Simulation summary

formula & space group & case & method & remark & result \\
\hline
a-Al$_2$O$_3$ on a-InGa$_3$Zn$_2$O$_8$ & - & O atom (bonded to 3 Al at 1.74 to 1.99 Å; 2.5 Å from the defect's centre; 5.3 Å into the amorphous Al2O3 from the interface) at an O vacancy (charge +2; 5.2 Å into the amorphous Al2O3 from the interface) in a stack & HSE06 ΔSCF & atoms' shifts narrowly missed their lab check; one small model of the interface; includes this model's interface dipole & O 1s binding energy shift relative to the average inside the defect-free amorphous InGa$_3$Zn$_2$O$_8$ 0.46 eV \\
amorphous In-Ga-Zn-O (In:Ga:Zn = 1:3:6) & - & O atom (neighbours Ga at 1.80 Å (which has 4 O), Zn at 1.93 Å (4 O), Zn at 1.99 Å (4 O); 3.05 Å from the defect) at interstitial H (charge -1; as H on metal; nearest metals Ga at 1.6 Å, Zn at 2.0 Å, Zn at 2.1 Å, Zn at 3.2 Å and Zn at 3.3 Å) & LAK ΔSCF on r2SCAN geometries & not checked against measurements; a learned potential made the glass; usually not the lowest form at this charge; without the cell's charged background, about 0.2 eV higher per unit of positive charge & O 1s XPS binding energy shift vs. the mean over O atoms in the defect-free film -0.45 eV \\
Si-terminated (0001) surface of 4H-SiC with one hydrogen atom adsorbed on each terminal Si & - & O atom (in OH; bonded to H, and to Si of the surface; donating an H bond to O) of reacted H2O2 (split into OH (with H from the slab, on Si) and H2O (with no bond to the surface)), θ = 1.02 nm⁻² & HSE06 ΔSCF on r2SCAN+rVV10 geometries & not checked against measurements; other products may be lower & BE(O 1s) − BE(O 1s of O bonded to H and O in gaseous H$_2$O$_2$) -4.38 eV \\
orthorhombic HfO2(100) on amorphous Al2O3 & - & O atom (bonded to 4 Hf at 2.10 to 2.27 Å; 5.4 Å into the orthorhombic HfO2 from the interface) in a stack & HSE06 ΔSCF & atoms' shifts narrowly missed their lab check; one small model of the interface & O 1s core-level shift relative to the mean binding energy inside orthorhombic HfO$_2$ 0.24 eV \\
GaN(0001) with an overlayer of Al$_2$O$_3$ & - & O atom (bonded to 2 Al at 1.80 to 1.81 Å and 1 Ga at 2.05 Å; 1.5 Å from the defect's centre; 0.8 Å into the amorphous Al2O3 from the interface at the Ga face (0001) of GaN) at an O vacancy (charge +2; 0.8 Å into the amorphous Al2O3 from the interface at the Ga face (0001) of GaN) in a stack & PBEsol ΔSCF on HSE06 geometries & atoms' shifts narrowly missed their lab check; one small model of the interface; the glass has partly ordered; includes a wider rearrangement of the stack & O 1s CLS vs. the same atom with the defect absent 1.59 eV; O 1s initial-state shift referenced to the same atom without the defect 1.81 eV; core-hole screening contribution to the O 1s shift with respect to the same atom in the absence of the defect -0.22 eV \\
HfZrO4 & Pc & Al on Zr's site next to Al on Zr's site, polar orthorhombic phase, Hf and Zr in alternate (001) planes, charge -2, atom: O with 1 Al at 1.85 Å and 2 Hf at 2.01 to 2.13 Å, 1.8 Å from the defect & HSE06 ΔSCF on r2SCAN geometries & such values missed their lab check & O 1s core-level shift relative to the same site in the perfect crystal -1.12 eV; ΔE$_B$(O 1s) relative to the perfect-crystal O site average -0.89 eV \\
a-HfO$_2$ on a-SiO$_2$ & - & O atom (bonded to 1 Si at 1.62 Å and 2 Hf at 2.18 to 2.21 Å; 0.6 Å into the amorphous SiO2 from the interface) in a stack & HSE06 ΔSCF & atoms' shifts narrowly missed their lab check; one small model of the interface; includes this model's interface dipole & ΔBE(O 1s) vs. the amorphous HfO$_2$ interior mean 0.80 eV \\
amorphous In-Ga-Zn-O (In:Ga:Zn = 3:1:1) & - & O atom (neighbours In at 2.01 Å (which has 5 O), In at 2.07 Å (5 O), In at 2.08 Å (6 O); 2.83 Å from the defect) at an O vacancy (charge 0; the missing O was bonded to 3 In; nearest metals In at 1.7 Å, In at 1.8 Å, In at 2.2 Å, In at 3.2 Å and Ga at 3.6 Å) & r2SCAN ΔSCF & not checked against measurements; a learned potential made the glass & O 1s XPS binding energy shift vs. the mean over O atoms in the defect-free film -0.42 eV \\
clean Ir(111) surface & - & O atom (in C4CrO4; bonded to C; O-C 1.15 Å; one of 3 alike) of reacted Cr(CO)6 (split into C4CrO4 (on Ir) and 2 × CO (on Ir)), θ = 0.98 nm⁻² & PBEsol ΔSCF on r2SCAN+rVV10 geometries & not checked against measurements; other products may be lower & O 1s CLS vs. C-bonded O in gas-phase Cr(CO)$_6$ (WF of the adsorbate-free surface added) -2.51 eV \\
a-SiO$_2$ on a-InGaZnO$_4$ & - & O atom (bonded to 1 Si at 1.60 Å and 1 In at 2.01 Å with an angle of 136°; 1.5 Å from the defect's centre; 1.1 Å into the amorphous SiO2 from the interface) at interstitial H (charge +1; at the interface) in a stack & r2SCAN ΔSCF on HSE06 geometries & atoms' shifts narrowly missed their lab check; one small model of the interface; includes a wider rearrangement of the stack & O 1s CLS vs. the same atom with the defect absent 1.28 eV \\
a-Ga-Zn-O (cation ratio Ga:Zn = 1:5) & - & O atom (neighbours Ga at 1.88 Å (which has 4 O), Zn at 1.96 Å (4 O), Zn at 2.09 Å (4 O), Zn at 2.18 Å (4 O); 2.66 Å from the defect) at an O vacancy (charge +2; the missing O was bonded to 1 Ga and 2 Zn; nearest metals Zn at 2.3 Å, Zn at 2.6 Å, Zn at 2.7 Å, Zn at 2.7 Å and Ga at 3.1 Å) & HSE06 ΔSCF on r2SCAN geometries & not checked against measurements; a learned potential made the glass; includes a lasting rearrangement of the glass; without the cell's charged background, about 0.2 eV higher per unit of positive charge & O 1s XPS binding energy shift vs. the mean over O atoms in the defect-free film 0.31 eV \\
alpha-Al2O3 & R-3c & Cl on O's site next to a vacancy of O, charge +1, atom: O with 3 Al at 1.80 to 1.90 Å, 2.7 Å from the defect & PBEsol ΔSCF on r2SCAN geometries & such values missed their lab check & O 1s XPS chemical shift relative to the defect-free host -0.33 eV \\
bare TiN(100) & - & O atom (bonded to Ti of the surface) of adsorbed atomic O, coverage 0.86 per nm² & PBEsol ΔSCF on r2SCAN+rVV10 geometries & not checked against measurements; a bond of the surface opens & ΔBE(O 1s) vs. O bonded to 2 H in gas-phase H$_2$O, after adding the work function Φ of the adsorbate-free surface -7.91 eV \\
melt-quenched amorphous InGaZnO$_4$ (quench rate 270 K/ps) & - & O atom (neighbours Ga at 1.84 Å (which has 4 O), Zn at 1.94 Å (4 O), In at 2.06 Å (5 O); 2.64 Å from the defect) at an O vacancy holding one H (charge +1; as H on metal; the missing O was bonded to 1 In and 3 Zn; nearest metals Zn at 1.9 Å, Zn at 1.9 Å, Zn at 2.3 Å, In at 2.4 Å and Ga at 3.6 Å) & r2SCAN ΔSCF & not checked against measurements; a learned potential made the glass; without the cell's charged background, about 0.2 eV higher per unit of positive charge & O 1s XPS binding energy shift vs. the mean over O atoms in the defect-free film 0.61 eV \\
hydrogen-passivated Si(100)-2×1 surface with a single H on every dimer atom & - & O atom (in Cl2HMoO; bonded to Mo) of reacted MoO2Cl2 (split into Cl2HMoO (with H from the slab, on Si) and O (on Si)), θ = 0.85 nm⁻² & HSE06 ΔSCF on r2SCAN+rVV10 geometries & not checked against measurements; other products may be lower; less sure, as electrons probably drifted into a level that the hole pulls down & ΔE$_B$(O 1s) relative to Mo-bonded O in MoO$_2$Cl$_2$ gas -2.51 eV \\
clean W(110) surface & - & O atom (in C8H10O2Ru; bonded to C, and to 2 W of the surface) of reacted tricarbonyl(2,3-dimethylbutadiene)ruthenium (split into C8H10O2Ru (on W) and CO (on W)), θ = 0.88 nm⁻² & PBEsol ΔSCF on r2SCAN+rVV10 geometries & not checked against measurements; other products may be lower & vacuum-referenced O 1s BE shift (WF of the adsorbate-free surface added) from O bound to C in Ru(DMBD)(CO)$_3$ vapor -2.78 eV \\